DFT results

Formula  Space group  Case  Functional  Remark  Specific surface energy [J m-2]
Pt2Pd2Sn  C2/m  (110) surface, 10.2 Å film  LDA (VWN)  doubtful: it includes the strain energy of another functional's geometry  2.07
Li2ZrF6  P-31m  (11-20) surface, 5.0 Å film  SevenNet-0 (machine-learned potential)  -  0.43
Nb4GeC2Sb  P-6m2  (11-20) surface, 6.5 Å film  PET-OMAD-S (machine-learned potential)  -  2.20
HfWTi2O8  Cmmm  (100) surface, 9.9 Å film  MS-B86bl  doubtful: it includes the strain energy of another functional's geometry  0.87
CrMo2VN4(11-20) surface  P-6m2, no. 187  5.5 Å film  MACE-MPA-0 (machine-learned potential)  -  1.92
L12 Cu3Pt(111) surface  -  10.6 Å film  AM05  -  1.98
Ti2GeN(11-20) surface  R-3m, no. 166  7.5 Å film  HSE06  doubtful: it includes the strain energy of another functional's geometry  1.82
Mo2W3Nb(001) surface  Imma, no. 74  9.0 Å film  r2SCAN+SOC  doubtful: it includes the strain energy of another functional's geometry  3.17